Relaxed structures from a DFT study of interstitial Na at the Si core of the Lomer edge dislocation in SiC (F-43m)

They can include metastable forms and reference structures, such as a clean host or a free molecule. Learned potentials proposed many of the starting structures, and made any amorphous part.

The defect in the dipole's cell (C280NaSi280, charge +1), relaxed in r2SCAN:
561
Lattice="15.3561 -15.482 -1.5404 15.3562 15.482 1.5401 0 0 12.3218" pbc="T T T"
Si 15.309 -13.82 0.001
C 13.914 -12.651 0
C 16.964 -12.722 0
Si 15.744 -9.394 0.002
Si 18.819 -9.429 0.006
Si 12.737 -9.32 0.001
Si 9.729 -9.209 0.001
C 14.274 -8.263 0.001
C 17.308 -8.297 0.003
C 20.422 -8.337 0.007
C 8.188 -8.195 0.001
C 11.27 -8.207 0.001
Si 6.647 -5.166 0.002
Si 9.729 -5.168 0.002
Si 12.742 -5.079 0.002
Si 15.739 -4.992 0.002
Si 18.824 -4.946 0.002
Si 21.969 -4.876 0.001
Si 25.122 -4.877 0.001
C 8.189 -4.177 0.004
C 5.18 -4.057 0.001
C 11.201 -4.064 0.003
C 14.171 -3.912 0.003
C 17.219 -3.86 0.002
C 20.343 -3.789 0.001
C 26.748 -3.79 0.001
C 23.546 -3.691 0.001
Si 4.16 -0.681 0
Si 12.247 -0.711 0.008
Si 1.115 -0.584 0.001
Si 15.275 -0.593 0.003
Si 18.368 -0.518 0.001
Si 28.728 -0.516 0.001
Si 21.556 -0.365 0.001
Si 25.537 -0.364 0.001
Si 7.004 -1.088 0.053
Si 9.386 -1.114 0.058
C 15.066 -14.905 1.541
Si 14.073 -11.564 1.541
Si 17.121 -11.629 1.541
C 18.758 -10.556 1.541
C 15.663 -10.488 1.541
C 12.677 -10.374 1.54
Si 8.187 -7.186 1.541
Si 11.274 -7.19 1.541
Si 14.29 -7.198 1.542
Si 17.325 -7.189 1.543
Si 20.432 -7.194 1.544
Si 23.544 -7.203 1.541
C 6.641 -6.177 1.541
C 9.735 -6.178 1.541
C 12.78 -6.121 1.542
C 15.788 -6.081 1.543
C 18.866 -6.069 1.543
C 21.989 -6.032 1.542
Si 5.237 -3.029 1.55
Si 14.057 -2.832 1.545
Si 17.105 -2.761 1.542
Si 20.262 -2.666 1.541
Si 26.83 -2.666 1.541
Si 23.546 -2.535 1.541
C 3.929 -1.759 1.541
C 12.458 -1.773 1.549
C 15.473 -1.675 1.543
C 18.565 -1.612 1.541
C 28.527 -1.611 1.541
C 21.776 -1.48 1.541
C 25.316 -1.48 1.541
Si 6.232 1.447 1.542
Si 10.145 1.443 1.541
Si 3.041 1.601 1.542
Si 13.339 1.596 1.543
Si 16.426 1.66 1.541
Si 19.444 1.757 1.541
Si 27.647 1.758 1.541
Si 22.257 2.085 1.541
Si 24.833 2.085 1.541
C 8.178 2.419 1.529
C 4.774 2.662 1.538
C 11.6 2.655 1.537
C 14.768 2.757 1.54
C 17.819 2.83 1.541
C 20.703 3.048 1.541
C 26.386 3.049 1.541
C 23.545 3.322 1.541
Si 6.605 5.969 1.549
Si 9.752 5.951 1.541
Si 12.907 6.048 1.544
Si 15.986 6.088 1.542
Si 18.995 6.163 1.541
Si 22.003 6.273 1.541
C 8.185 7.115 1.541
C 11.299 7.131 1.541
C 14.42 7.181 1.542
C 17.457 7.219 1.541
C 20.462 7.275 1.541
Si 18.994 10.409 1.541
Si 12.909 10.535 1.541
Si 15.997 10.493 1.541
C 14.516 11.622 1.541
C 17.566 11.576 1.541
Si 8.188 -3.196 1.556
Si 11.145 -3.04 1.554
C 6.767 -2.071 1.57
C 9.617 -2.082 1.577
Si 15.312 -13.819 3.081
C 13.916 -12.651 3.081
C 16.968 -12.723 3.081
Si 15.749 -9.397 3.081
Si 18.828 -9.437 3.081
Si 12.739 -9.321 3.081
Si 9.73 -9.21 3.081
C 14.278 -8.266 3.08
C 17.314 -8.302 3.081
C 20.431 -8.348 3.081
C 8.188 -8.197 3.08
C 11.271 -8.21 3.08
Si 6.645 -5.171 3.084
Si 9.73 -5.172 3.085
Si 12.743 -5.082 3.085
Si 15.737 -4.991 3.082
Si 18.823 -4.944 3.081
Si 21.969 -4.876 3.081
Si 25.122 -4.877 3.081
C 8.188 -4.19 3.089
C 5.175 -4.065 3.086
C 11.204 -4.072 3.089
C 14.169 -3.911 3.084
C 17.217 -3.859 3.082
C 20.342 -3.788 3.081
C 26.748 -3.79 3.081
C 23.546 -3.69 3.081
Si 7.037 -1.036 3.092
Si 9.338 -1.041 3.093
Si 4.173 -0.675 3.082
Si 12.204 -0.68 3.083
Si 1.121 -0.582 3.081
Si 15.257 -0.585 3.082
Si 18.361 -0.516 3.081
Si 28.73 -0.515 3.081
Si 21.554 -0.365 3.081
Si 25.537 -0.364 3.081
C 5.899 0.38 3.079
C 10.476 0.376 3.078
C 2.798 0.517 3.081
C 13.579 0.513 3.081
C 16.667 0.576 3.081
C 19.764 0.673 3.081
C 27.326 0.674 3.081
C 22.727 1.069 3.081
C 24.363 1.069 3.081
Si 8.185 3.585 3.08
Si 4.905 3.769 3.083
Si 11.468 3.766 3.083
Si 14.61 3.852 3.082
Si 17.66 3.918 3.081
Si 20.61 4.099 3.081
Si 26.479 4.099 3.081
Si 23.544 4.286 3.081
C 6.593 4.79 3.081
C 9.778 4.784 3.08
C 12.972 4.922 3.081
C 16.068 4.993 3.081
C 19.055 5.108 3.081
C 22.014 5.269 3.08
C 25.074 5.269 3.08
Si 11.296 8.282 3.082
Si 14.406 8.292 3.082
Si 17.443 8.286 3.081
Si 20.457 8.293 3.081
C 9.743 9.449 3.082
C 12.864 9.408 3.082
C 15.944 9.401 3.082
C 18.954 9.364 3.081
Si 14.631 12.723 3.082
Si 17.685 12.659 3.082
C 16.264 13.812 3.082
C 15.066 -14.905 4.621
Si 14.073 -11.564 4.621
Si 17.121 -11.629 4.621
C 18.758 -10.556 4.621
C 15.663 -10.488 4.621
C 12.677 -10.374 4.621
Si 8.187 -7.189 4.621
Si 11.276 -7.194 4.621
Si 14.292 -7.201 4.621
Si 17.326 -7.189 4.619
Si 20.432 -7.194 4.618
Si 23.544 -7.203 4.62
C 6.638 -6.183 4.621
C 9.736 -6.185 4.621
C 12.782 -6.126 4.621
C 15.789 -6.083 4.62
C 18.866 -6.069 4.619
C 21.989 -6.032 4.62
Si 8.187 -3.181 4.621
Si 5.246 -3.019 4.621
Si 11.13 -3.023 4.621
Si 14.047 -2.825 4.621
Si 17.101 -2.759 4.621
Si 20.26 -2.665 4.621
Si 26.831 -2.665 4.621
Si 23.546 -2.536 4.621
C 6.771 -2.052 4.621
C 9.606 -2.055 4.621
C 3.93 -1.758 4.621
C 12.447 -1.761 4.621
C 15.467 -1.671 4.621
C 18.562 -1.611 4.621
C 28.528 -1.611 4.621
C 21.774 -1.479 4.621
C 25.316 -1.479 4.621
Si 6.233 1.442 4.621
Si 10.137 1.44 4.621
Si 3.045 1.601 4.621
Si 13.33 1.598 4.621
Si 16.421 1.662 4.621
Si 19.441 1.758 4.621
Si 27.648 1.758 4.621
Si 22.256 2.085 4.621
Si 24.833 2.085 4.621
C 8.186 2.413 4.621
C 4.779 2.658 4.621
C 11.595 2.655 4.621
C 14.763 2.757 4.621
C 17.817 2.83 4.621
C 20.702 3.048 4.621
C 26.387 3.049 4.621
C 23.544 3.322 4.621
Si 9.752 5.95 4.621
Si 6.621 5.952 4.621
Si 12.903 6.042 4.621
Si 15.984 6.085 4.621
Si 18.993 6.161 4.621
Si 22.002 6.272 4.621
C 8.188 7.113 4.621
C 11.299 7.13 4.621
C 14.418 7.178 4.621
C 17.454 7.217 4.621
C 20.46 7.273 4.62
Si 18.991 10.406 4.623
Si 12.909 10.535 4.621
Si 15.997 10.494 4.622
C 14.515 11.623 4.621
C 17.566 11.576 4.622
Si 9.338 -1.041 6.149
Si 15.309 -13.82 6.161
C 13.914 -12.651 6.162
C 16.964 -12.722 6.162
Si 15.745 -9.395 6.16
Si 18.819 -9.429 6.156
Si 12.737 -9.321 6.162
Si 9.729 -9.21 6.162
C 14.275 -8.265 6.161
C 17.308 -8.298 6.159
C 20.422 -8.337 6.154
C 8.187 -8.196 6.162
C 11.27 -8.209 6.162
Si 6.645 -5.171 6.158
Si 9.73 -5.173 6.158
Si 12.743 -5.082 6.158
Si 15.737 -4.991 6.159
Si 18.823 -4.945 6.16
Si 21.968 -4.876 6.161
Si 25.121 -4.877 6.161
C 8.188 -4.19 6.154
C 5.175 -4.066 6.157
C 11.204 -4.072 6.154
C 14.169 -3.911 6.158
C 17.218 -3.86 6.16
C 20.342 -3.789 6.161
C 26.748 -3.79 6.161
C 23.545 -3.691 6.161
Si 7.037 -1.036 6.15
Si 4.173 -0.675 6.161
Si 12.204 -0.68 6.16
Si 1.121 -0.582 6.161
Si 15.258 -0.585 6.161
Si 18.361 -0.516 6.161
Si 28.73 -0.515 6.161
Si 21.554 -0.364 6.161
Si 25.537 -0.364 6.161
C 5.899 0.38 6.164
C 10.476 0.376 6.165
C 2.798 0.517 6.162
C 13.579 0.513 6.162
C 16.668 0.575 6.161
C 19.764 0.673 6.161
C 27.326 0.674 6.161
C 22.727 1.069 6.161
C 24.363 1.069 6.161
Si 8.185 3.585 6.163
Si 4.905 3.769 6.16
Si 11.468 3.766 6.16
Si 14.61 3.852 6.161
Si 17.66 3.918 6.161
Si 20.61 4.099 6.161
Si 26.479 4.099 6.161
Si 23.544 4.287 6.161
C 6.593 4.79 6.161
C 9.778 4.784 6.163
C 12.972 4.922 6.162
C 16.068 4.993 6.162
C 19.055 5.108 6.161
C 22.014 5.269 6.161
C 25.074 5.269 6.161
Si 11.296 8.281 6.161
Si 14.406 8.292 6.16
Si 17.442 8.284 6.161
Si 20.455 8.29 6.161
C 9.743 9.449 6.161
C 12.864 9.408 6.161
C 15.943 9.4 6.161
C 18.951 9.36 6.161
Si 14.633 12.724 6.161
Si 17.687 12.661 6.161
C 16.266 13.813 6.162
C 15.061 -14.906 7.702
Si 14.067 -11.563 7.702
Si 17.108 -11.626 7.7
C 15.655 -10.485 7.701
C 18.739 -10.542 7.697
C 12.674 -10.373 7.702
Si 8.187 -7.186 7.702
Si 11.274 -7.19 7.702
Si 14.289 -7.198 7.701
Si 17.324 -7.189 7.7
Si 20.43 -7.194 7.699
Si 23.542 -7.202 7.701
C 6.641 -6.177 7.702
C 9.735 -6.178 7.701
C 12.779 -6.121 7.701
C 15.788 -6.081 7.7
C 18.865 -6.069 7.7
C 21.988 -6.032 7.701
Si 8.188 -3.196 7.687
Si 5.237 -3.029 7.693
Si 11.145 -3.04 7.689
Si 14.057 -2.833 7.698
Si 17.106 -2.761 7.7
Si 20.262 -2.666 7.701
Si 26.83 -2.666 7.701
Si 23.546 -2.536 7.701
C 6.767 -2.071 7.673
C 9.617 -2.082 7.665
C 3.929 -1.759 7.701
C 12.459 -1.773 7.694
C 15.474 -1.675 7.699
C 18.565 -1.613 7.701
C 28.527 -1.611 7.701
C 21.775 -1.48 7.701
C 25.316 -1.48 7.701
Si 6.232 1.447 7.7
Si 10.145 1.443 7.701
Si 3.041 1.601 7.701
Si 13.339 1.596 7.7
Si 16.426 1.66 7.701
Si 19.444 1.757 7.702
Si 27.647 1.758 7.702
Si 22.257 2.085 7.702
Si 24.833 2.085 7.702
C 8.178 2.419 7.713
C 4.774 2.662 7.704
C 11.6 2.655 7.705
C 14.768 2.757 7.702
C 17.819 2.83 7.702
C 20.703 3.049 7.702
C 26.386 3.049 7.702
C 23.545 3.323 7.702
Si 6.605 5.969 7.694
Si 9.752 5.951 7.702
Si 12.907 6.048 7.698
Si 15.986 6.087 7.701
Si 18.994 6.162 7.702
Si 22.002 6.273 7.702
C 8.185 7.115 7.701
C 11.299 7.131 7.701
C 14.42 7.181 7.7
C 17.456 7.218 7.702
C 20.461 7.274 7.702
Si 18.991 10.405 7.699
Si 12.909 10.535 7.701
Si 15.997 10.493 7.701
C 14.515 11.622 7.701
C 17.566 11.576 7.701
Si 15.295 -13.818 9.242
C 13.904 -12.651 9.242
C 16.934 -12.718 9.242
Si 15.742 -9.394 9.242
Si 18.817 -9.429 9.242
Si 12.736 -9.32 9.242
Si 9.728 -9.209 9.242
C 14.273 -8.263 9.242
C 17.306 -8.297 9.242
C 20.42 -8.338 9.242
C 8.188 -8.194 9.242
C 11.269 -8.207 9.242
Si 6.647 -5.166 9.241
Si 9.729 -5.168 9.241
Si 12.742 -5.079 9.241
Si 15.738 -4.992 9.241
Si 18.824 -4.946 9.241
Si 21.968 -4.877 9.242
Si 25.121 -4.877 9.242
C 8.189 -4.177 9.239
C 5.18 -4.057 9.242
C 11.201 -4.064 9.24
C 14.171 -3.912 9.24
C 17.219 -3.861 9.241
C 20.342 -3.79 9.242
C 26.748 -3.79 9.242
C 23.545 -3.691 9.242
Si 7.004 -1.088 9.19
Si 9.386 -1.114 9.185
Si 4.16 -0.681 9.243
Si 12.247 -0.711 9.234
Si 1.115 -0.584 9.241
Si 15.275 -0.593 9.24
Si 18.368 -0.518 9.241
Si 28.728 -0.516 9.241
Si 21.556 -0.365 9.242
Si 25.536 -0.364 9.242
C 10.515 0.342 9.235
C 2.79 0.518 9.243
C 13.601 0.506 9.24
C 16.679 0.573 9.241
C 19.769 0.672 9.242
C 27.323 0.673 9.242
C 22.728 1.069 9.242
C 24.363 1.069 9.242
Si 8.138 3.63 9.235
Si 4.877 3.793 9.228
Si 11.483 3.78 9.228
Si 14.621 3.854 9.239
Si 17.665 3.918 9.242
Si 20.612 4.1 9.242
Si 26.476 4.099 9.242
Si 23.544 4.287 9.242
C 6.561 4.824 9.225
C 9.777 4.785 9.247
C 12.98 4.931 9.239
C 16.073 4.996 9.241
C 19.057 5.109 9.242
C 22.015 5.27 9.242
C 25.073 5.27 9.242
Si 11.296 8.282 9.242
Si 14.406 8.292 9.241
Si 17.444 8.286 9.242
Si 20.458 8.293 9.242
C 9.743 9.449 9.242
C 12.864 9.408 9.242
C 15.944 9.401 9.242
C 18.954 9.364 9.242
Si 14.631 12.723 9.241
Si 17.684 12.659 9.241
C 16.264 13.812 9.241
C 5.901 0.383 9.252
C 15.061 -14.906 10.782
Si 14.067 -11.563 10.782
Si 17.108 -11.625 10.784
C 15.655 -10.484 10.783
C 18.738 -10.542 10.787
C 12.674 -10.373 10.782
Si 8.188 -7.185 10.782
Si 11.273 -7.189 10.782
Si 14.289 -7.197 10.783
Si 17.324 -7.188 10.783
Si 20.431 -7.193 10.784
Si 23.542 -7.202 10.782
C 6.642 -6.175 10.782
C 9.735 -6.176 10.782
C 12.779 -6.12 10.782
C 15.788 -6.081 10.783
C 18.865 -6.069 10.783
C 21.988 -6.032 10.783
Si 8.189 -3.186 10.782
Si 5.248 -3.017 10.782
Si 11.138 -3.031 10.782
Si 14.06 -2.836 10.782
Si 17.108 -2.763 10.782
Si 20.263 -2.667 10.782
Si 26.83 -2.666 10.782
Si 23.546 -2.536 10.782
C 9.609 -2.057 10.782
C 6.78 -2.043 10.782
C 3.927 -1.76 10.782
C 12.463 -1.775 10.782
C 15.476 -1.676 10.782
C 18.567 -1.613 10.782
C 28.526 -1.612 10.782
C 21.776 -1.48 10.782
C 25.316 -1.48 10.782
Na 8.235 0.438 10.783
Si 10.488 1.389 10.782
Si 6.056 1.524 10.782
Si 2.995 1.607 10.782
Si 13.415 1.586 10.782
Si 16.447 1.659 10.782
Si 19.451 1.757 10.782
Si 27.642 1.758 10.782
Si 22.258 2.085 10.782
Si 24.832 2.085 10.782
C 7.952 2.603 10.782
C 4.668 2.702 10.782
C 11.724 2.689 10.782
C 14.807 2.762 10.782
C 17.832 2.831 10.782
C 20.707 3.049 10.782
C 26.383 3.049 10.782
C 23.545 3.323 10.782
Si 6.604 5.968 10.782
Si 9.751 5.954 10.782
Si 12.906 6.048 10.782
Si 15.987 6.088 10.782
Si 18.996 6.163 10.782
Si 22.003 6.274 10.782
C 8.184 7.116 10.782
C 11.3 7.132 10.782
C 14.42 7.18 10.782
C 17.457 7.219 10.782
C 20.462 7.275 10.783
Si 18.994 10.409 10.783
Si 12.909 10.535 10.782
Si 15.997 10.493 10.782
C 14.516 11.622 10.782
C 17.566 11.576 10.782
C 10.515 0.342 12.329
C 5.902 0.383 12.313
C 2.79 0.518 12.322
C 13.601 0.506 12.325
C 16.679 0.573 12.323
C 19.769 0.672 12.322
C 27.323 0.673 12.322
C 22.728 1.069 12.322
C 24.363 1.069 12.322
Si 8.138 3.63 12.329
Si 4.877 3.793 12.337
Si 11.483 3.78 12.337
Si 14.621 3.854 12.325
Si 17.665 3.918 12.323
Si 20.612 4.1 12.322
Si 26.476 4.1 12.322
Si 23.544 4.287 12.322
C 6.561 4.824 12.339
C 9.777 4.785 12.318
C 12.98 4.931 12.326
C 16.073 4.996 12.323
C 19.058 5.109 12.323
C 22.015 5.27 12.322
C 25.073 5.27 12.322
Si 11.296 8.282 12.323
Si 14.407 8.292 12.323
Si 17.444 8.287 12.323
Si 20.459 8.294 12.323
C 9.743 9.449 12.323
C 12.865 9.408 12.323
C 15.944 9.401 12.323
C 18.955 9.365 12.323
Si 14.631 12.723 12.322
Si 17.684 12.657 12.322
C 16.264 13.812 12.322
